First-principles data

Crystal, Space group, Functional, Result
Ba2Rh2Zn, Immm, r2SCAN, free-carrier plasma frequency 3.53 eV; Fermi-surface rms average of v_F 5.64 ×10⁵ m/s; interconnect figure of merit ρλ 23.5 ×10⁻¹⁶ Ω m²; smallest intraband plasma frequency 3.07 eV; Drude plasma energy (maximum over directions) 4.03 eV; product of resistivity and electron mean free path along the most favourable axis 18.8 ×10⁻¹⁶ Ω m²
BaAu6Ge2, "P4/mmm, No. 123", r2SCAN, unscreened plasma energy of the conduction electrons 4.95 eV; lowest plasmon energy 11.23 eV; −ε_1/ε_2 at 633 nm 0.24; opaque-surface solar absorptance α_sol 37 %; visible transmittance T_vis at a film thickness of 10 nm 22 %; width of the hyperbolic frequency range 0.00 eV
CrIrP, "Pnma, No. 62", r2SCAN, magnetic moment per atom 0.0 μB/atom
Ti2IrPd, P4/mmm, r2SCAN, 450 nm reflectance 52 %; 550 nm reflectance 49 %; 633 nm reflectance 55 %; 650 nm reflectance 57 %
Na2RuTeO6, "R3, No. 146", r2SCAN, absolute difference between majority- and minority-spin VBM energies 0.67 eV; CBM offset between the two spin channels 1.43 eV
C6H20CuN10, "P-1, No. 2", r2SCAN+rVV10, E_above_hull 189 meV atom⁻¹; energy of cohesion 4.01 eV atom⁻¹; crystallographic density D_x 1.65 g/cm^3
Sr3(BO3)P, "P63/mmc, No. 194", GW (G0W0 from r2SCAN), calculated E_g^dir 3.75 eV; quasiparticle weight at the valence band maximum 0.77; CBM quasiparticle weight Z 0.81; calculated band gap with SOC 3.51 eV; calculated lowest direct energy gap with spin–orbit effects 3.74 eV
MnSbPoO6, "Cc, No. 9", r2SCAN+U, V/N 13 A^3/atom